Calculated properties

Q: What does r2SCAN+rVV10 give for the band of the Si-O stretch of OH bonded to Si and Zn (one mode per cell) at the reacting site before the step Zn-O-H* + HfCl4 → Zn-O-HfCl3* + HCl (earlier: ZnMe2 binds at O-H and loses Me as CH4, then H2O replaces the grafted group's Me with OH, releasing CH4) on SiO2(101) (α-cristobalite, 4.9 single silanols/nm²) (supercell cross-section 1.6 nm²) (remark: such values missed their lab check in r2SCAN+rVV10)?
A: The harmonic wavenumber is 864 cm-1 and the harmonic wavenumber with D in place of H is 860 cm-1.